Calculated properties

Q: What does PBEsol give for cobalt (Co) in P6_3/mmc, No. 194 (under uniaxial compression along [10-10], all other stress components relaxed)?
A: The ε_trans along [-12-10] at ε_axial = −0.8% is 0.3 %, the ε_trans along [-12-10] at ε_axial = −2% is 0.9 %, the ε_trans along [-12-10] at ε_axial = −4% is 2.1 %, the ε_trans along [-12-10] at ε_axial = −6% is 3.6 %, the ε_trans along [-12-10] at ε_axial = −8% is 6.1 % and the ε_trans along [-12-10] at ε_axial = −8.4% is 6.8 %.

Task: estimate the transition-state theory on r2SCAN+rVV10 result for the reaction C3H7Cl2Si* + H2 → C3H8Cl2Si + H* at a full inhibitor layer of trichloro(propyl)silane (bound by Si(nPr)Cl3 + H* → SiC3H7Cl2* + HCl; 2.6 per nm²) on amorphous Si3N4 with 4.3 NH2 and 4.3 NH per nm² (1.16 nm² cell, gas at 10 Pa) (remark: this method missed its lab check on layers' densities and losses; a higher saddle may lie on the way; its edge-sharing tetrahedra may be unusually reactive; one patch of a glass that a learned potential made; the slab has a lower form).
Answer: Arrhenius Ea of the reaction from the adsorbed state at 250 °C 2.00 eV, lg(A/s⁻¹) for the forward reaction of the adsorbed reactant, T = 250 °C 10.0, log10 of the surface reaction rate constant relative to the adsorbed state, k in s⁻¹, T = 250 °C -9.2, log10 of the reverse rate constant in s⁻¹ at 250 °C -0.5 and log10 of the reaction probability at 250 °C -22.3

Task: estimate the RPBE on r2SCAN geometries result for an extra Rh atom in amorphous Ta4N (relaxed from the largest voids, mean over sites) (remark: not checked against measurements; a learned potential made the glass).
Answer: solution energy referenced to bulk Rh -1.05 eV

Q: What does LAK ΔSCF on r2SCAN geometries give for an In atom (neighbours O at 2.02, 2.03 and 2.06 Å; H at 1.79 Å; nearest metal Ga at 3.37 Å; 1.79 Å from the defect) at an O vacancy holding one H (charge +1; as H on metal; the missing O was bonded to 3 In; nearest metals In at 1.8 Å, In at 2.2 Å, In at 2.3 Å, In at 3.2 Å and In at 3.6 Å) in amorphous 10:1:1 indium-gallium-zinc oxide (remark: not checked against measurements; a learned potential made the glass; without the cell's charged background, about 0.2 eV higher per unit of positive charge)?
A: The EB(In 3d) − ⟨EB(In 3d, defect-free film)⟩ is 0.58 eV.

Q: What does PBEsol give for a 4-atom Mo cluster on monolayer MoTe2 (lowest form found, unreacted with the surface) (remark: the same calculation in r2SCAN+rVV10 missed its lab check)?
A: The excess energy per atom relative to the bulk metal is 3.16 eV and the per-atom atomization energy of the supported cluster, to free atoms and the bare surface is 3.96 eV.

Task: estimate the CCSD(T)//PBE0-D3(BJ) result for the gas-phase reaction Bi(SMe)3 → Bi(SMe)2 + SMe (remark: not checked against measurements).
Answer: BDE_298 210.6 kJ/mol

Q: What does r2SCAN+rVV10 give for a t-Hf0.5Zr0.5O2 (110) slab in vacuum (P42/nmc, 3 cation layers) (hkl relative to a 3.6 Å × 3.6 Å × 5.2 Å cell, alternating Hf and Zr cation planes, unpassivated) (remark: this method missed its lab check; the film left that phase as it relaxed, and what it became depends on the search)?
A: The relative change in interlayer spacing from the bulk value for cation layers 1 and 2 (layer 1 at the surface, mean of the two faces) is 7.3 %.

Q: What does r2SCAN+rVV10 give for the reaction HCl(g) → HCl(surface, split or whole) on pristine AlN(10-10) after adsorption of 4.3 HCl/nm² (simulation cell with a 0.93 nm² cross-section parallel to the surface) (remark: not checked against measurements)?
A: The mean reaction energy between zero coverage and this coverage is -3.58 eV and the interval-averaged reaction energy (coverage from 3.2/nm² to the current coverage) is -3.65 eV.

Q: What does r2SCAN+rVV10 give for the reaction Hf(NMe2)4 → C8H23HfN4* + H* (by C-H scission, on the surface's metal atoms; Hf(NMe2)4 = tetrakis(dimethylamido)hafnium) on O-precovered Mo(110) (θ = 0.5 ML, threefold hollows, 2×1 structure) (cell footprint 1.12 nm²) (remark: not checked against measurements; other bonds change too)?
A: The reaction energy from the separated reactants to the adsorbed products, with the surface annealed is -2.87 eV.

Task: estimate the r2SCAN-D4//ωB97X-D3(BJ) result for the gas-phase dissociative electron attachment e⁻ + WOCl4(SMe2) → WOCl3(SMe2)⁻ + Cl (remark: not checked against measurements).
Answer: thermochemical threshold at 0 K 0.90 eV

Q: What does r2SCAN + Boltzmann transport give for ZrAu3 in Pmmn (with the a axis shorter than b) (remark: this method missed its lab check)?
A: The electron-phonon resistivity at 673 K along [100] is 74.3 μΩ cm, the b-axis phonon-limited resistivity at 673 K is 45.9 μΩ cm, the phonon-limited electrical resistivity along c at 673 K is 95.1 μΩ cm and the orientationally averaged phonon-limited resistivity at 673 K is 65.5 μΩ cm.

Task: estimate the optB88-vdW//rev-vdW-DF2 result for the reaction AlH(N(CH3)2)2* → AlH(N(CH3)2)* + N(CH3)2* on Al-terminated Al3Ti(110) (remark: this method puts whole depositions too far uphill).
Answer: ΔE_rxn (species adsorbed separately) 0.22 eV

Task: estimate the PBEsol result for polar orthorhombic HfO2 (space group Pca2_1) with 12.5% of the cations replaced by Gd and 12.5% by Ta (stress-free, one Hf24Gd4Ta4O64 SQS, homogeneous ferroelectric reversal, oxygen shifting across the cation planes via the Pbcm phase) (remark: the same calculation in r2SCAN+rVV10 missed its lab check; real films switch at far lower fields).
Answer: homogeneous-switching coercive field from the path's steepest slope, forward 17.2 MV/cm and backward-switching intrinsic Ec, from the steepest gradient of the energy–polarization path 18.0 MV/cm

Q: What does ωB97X-D3(BJ) give for gaseous ZnMe(vinyl) (name: methyl(vinyl)zinc)?
A: The zero-point energy is 2.100 eV.

Task: estimate the rev-vdW-DF2 on r2SCAN+rVV10 geometries result for one He atom in amorphous silicon oxycarbide with 9% C and no H (modelled as Si42C10O64) (at one cell's bottleneck, in a ring of 6 Si, 1 C and 5 O atoms, centred 1.78 Å from the nearest atom of the undisturbed glass, closest contact He to O 2.16 Å) (remark: not checked against measurements; the glass is a bond-switching model).
Answer: percolation barrier for permeation through the glass, measured from the free gas 0.74 eV and diffusion energy barrier ΔE_diff (top of the easiest pathway through the glass, with the lowest-energy site as zero) 0.79 eV

Q: What does RPBE//rev-vdW-DF2 give for RhCl(CO)2* ⟶ Rh(CO)2* + Cl* at the Si-terminated (011) facet of RhSi (MnP structure type, lattice constants b < a < c) (remark: it probably has a faster way to split)?
A: The ETS − EIS, with the adsorbed reactant as initial state is 0.06 eV and the energy of the activated complex relative to the reactant in the gas phase is -1.94 eV.

Task: estimate the r2SCAN+rVV10 result for the SiCl2/Ge(100) adsorption system, bare p(2×2) substrate with buckled dimers (coverage 0.78 × 10¹⁴ cm⁻², molecular state).
Answer: shortest adsorbate–surface Si–Ge distance 2.46 Å and largest change in Si-Cl bond length on adsorption -0.017 Å

Q: What does r²SCAN give for an O atom (bonded to 1 In and 3 Zn; 3.08 Å from the defect) at an O vacancy (charge 0; the missing O was bonded to 1 In, 1 Ga and 1 Zn; nearest metals Ga at 1.4 Å, Zn at 1.8 Å, In at 2.2 Å, Zn at 3.0 Å and In at 3.5 Å) in a-InGaZnO4 (low density, 5.24 g/cc) (remark: not checked against measurements; a learned potential made the glass; with the core hole its sign may differ)?
A: The initial-state contribution to the O 1s binding energy shift from the average over O atoms in the defect-free film is 0.16 eV and the initial-state O 1s core-level binding energy shift relative to the same atom in the defect-free structure is -0.10 eV.

Q: What does r²SCAN give for interstitial nitrogen (N_i) in zirconium (Zr) in P6_3/mmc, No. 194 (NH3 and H2 partial pressures of 1 bar each, compound formation neglected) (remark: this method missed its lab check on heats of solution; beyond the dilute limit, so only a formal value)?
A: The base-10 logarithm of the solid solubility of nitrogen at 100 °C in atoms per matrix atom is 48.5, the base-10 logarithm of the solid solubility of nitrogen at 400 °C in atoms per matrix atom is 27.5 and the base-10 logarithm of the solid solubility of nitrogen at 800 °C in atoms per matrix atom is 17.9.

Task: estimate the ωB97X-D3(BJ) result for gaseous CCl3O (name: trichloromethoxy radical).
Answer: zero-point energy 0.296 eV, lowest normal-mode frequency (harmonic) 214 cm⁻¹ and largest harmonic wavenumber 1155 cm⁻¹

Task: estimate the HSE06 on r2SCAN geometries result for an O atom (bonded to 3 Ga at 1.87 to 1.94 Å) in amorphous Ga-Zn mixed oxide with a molar Ga-to-Zn ratio of 1:2 (pristine, quenched model 1) (remark: such values missed their lab check; a learned potential made the glass).
Answer: ¹⁷O C_Q 4.47 MHz

Q: What does LC-ωPBE-D3(BJ)/SMD//B3LYP-D4 with no outer waters give for the aqueous conversion of [Pb(C4H4O6)(H2O)] (distorted seesaw, singlet, ligand bound by 1 alcohol OH and 2 carboxyl O, protonated at alcohol O and coordinated alcohol O) to [Pb(C4H4O6)(H2O)3] (square pyramidal, singlet, ligand bound by 2 carboxyl O, protonated at alcohol O ×2) (balanced by liquid water; ligand, in any protonation state: L-tartrate) (remark: not checked against measurements)?
A: The ΔG°(25 °C) is 25.3 kJ/mol.

Task: estimate the r²SCAN result for an O atom (of a hydroxyl; neighbours Zn at 2.06 Å (which has 5 O), Zn at 2.12 Å (5 O), In at 2.20 Å (5 O); H at 0.995 Å; 1.0 Å from the defect) at interstitial H (charge -1; as a hydroxyl; nearest metals In at 2.5 Å, In at 2.6 Å, Zn at 2.6 Å, Zn at 2.8 Å and In at 2.9 Å) in amorphous 1:1:2 indium-gallium-zinc oxide (remark: not checked against measurements; a learned potential made the glass; metals trap two of the electrons, and in HSE06 such forms are almost never as stable as charge +1; without the cell's charged background, about 0.2 eV higher per unit of positive charge; with the core hole its sign may differ).
Answer: initial-state contribution to the O 1s binding energy shift from the average over O atoms in the defect-free film -0.05 eV and initial-state O 1s core-level binding energy shift relative to the same atom in the defect-free structure 0.60 eV

Task: estimate the r2SCAN with HSE06 band edges result for interstitial silicon (Si_i) in YAG (YAG) (at the chemical-potential limit giving the lowest formation energy, Δμ(Si) = 0 eV (elemental reference)) (remark: a lower state may be missing; not checked against measurements).
Answer: formation energy (charge +2, Fermi level at VBM) -2.49 eV, formation energy (charge +1, Fermi level at VBM) 3.02 eV and formation energy (charge 0, Fermi level at VBM) 7.90 eV

Q: What does ωB97M-V//ωB97X-D3(BJ) give for the gas-phase ion-pair formation e⁻ + InMe3(NMe3) → InMe2(NMe3)⁺ + CH3⁻ + e⁻ (remark: not checked against measurements)?
A: The thermochemical threshold at 0 K is 7.75 eV.

Task: estimate the rev-vdW-DF2 result for CCHCHCHC on Ir(111) (remark: this method missed its lab check).
Answer: formation energy referenced to gas-phase CH4 and H2 4.33 eV

Task: estimate the ωB97M(2)//PBE0-D3(BJ) result for the gas-phase reaction Si(NMe2)3(NiPr2) → Si(NHiPr)(NMe2)3 + propene (remark: not checked against measurements).
Answer: single-step barrier height in enthalpy at 298 K 291.9 kJ/mol

Task: estimate the scalar-relativistic MP2 result for a pair of neutral F and Rh atoms in vacuum (zero of energy at infinitely separated atoms, lowest electronic state obtained) (remark: not checked against measurements).
Answer: potential energy of interaction with the atoms 0.3 Å apart 3085.3 eV, potential energy of interaction with the atoms 0.35 Å apart 2105.3 eV, potential energy of interaction with the atoms 0.4 Å apart 1498.1 eV, potential energy of interaction with the atoms 0.45 Å apart 1095.3 eV, potential energy of interaction with the atoms 0.5 Å apart 803.8 eV and potential energy of interaction with the atoms 0.6 Å apart 430.8 eV

Task: estimate the PBEsol on HSE06 geometries result for the fluorine-fluorine pair (F_O–F_i) in low quartz (silica) (charge -1, spin 1/2, about C1 symmetry, nucleus: O with 2 Si at 1.61 to 1.65 Å, 1.65 Å from the atom with the most spin) (remark: this charge is never the stable one).
Answer: ¹⁷O A_iso -58.5 MHz, oxygen-17 anisotropic hyperfine constant b, defined by A∥ = a + 2b -4.01 MHz, ¹⁷O quadrupole coupling constant -5.44 MHz and Voronoi spin population of the atom 0.029 electrons

Task: estimate the ωB97X-D3(BJ) result for gaseous PH2F⁻ (doublet, anion of: fluorophosphine) (remark: the ion is at best metastable).
Answer: vibrational wavenumber in the harmonic approximation (mode 1 out of 6, lowest first) 208 cm⁻¹, vibrational wavenumber in the harmonic approximation (mode 2 out of 6, lowest first) 511 cm⁻¹, vibrational wavenumber in the harmonic approximation (mode 3 out of 6, lowest first) 619 cm⁻¹, vibrational wavenumber in the harmonic approximation (mode 4 out of 6, lowest first) 1084 cm⁻¹, vibrational wavenumber in the harmonic approximation (mode 5 out of 6, lowest first) 2383 cm⁻¹ and vibrational wavenumber in the harmonic approximation (mode 6 out of 6, lowest first) 2397 cm⁻¹

Task: estimate the LDA result for a parallel bilayer of MoSe2 in AbA BcB stacking (sites lettered from the bottom, anions in capitals, doped by two symmetric gates, carriers at 300 K, atoms held fixed, steps are vacuum above minus below, each extrapolated to the plane midway between the outermost atoms) (remark: the same calculation in r2SCAN+rVV10 missed its lab check).
Answer: potential step ΔV at 3×10¹³ cm⁻² hole doping -59.2 mV, potential step ΔV at 1×10¹³ cm⁻² hole doping -66.1 mV, potential step ΔV at 0.3×10¹³ cm⁻² hole doping -68.7 mV, potential jump at n = p = 0 -69.9 mV, step in electrostatic potential with 0.3×10¹³ excess electrons per cm² -66.2 mV and step in electrostatic potential with 1×10¹³ excess electrons per cm² -58.3 mV

Task: estimate the rev-vdW-DF2 with HSE06 band edges result for iron at the titanium position (FeTi) in tetragonal perovskite barium titanate (atoms exchanged with reservoirs of the pure elements) (remark: the perfect host is probably unstable at 0 K; not checked against measurements).
Answer: formation energy for EF in the middle of the band gap 6.23 eV and favoured charge state with the Fermi energy at the middle of the band gap -1 e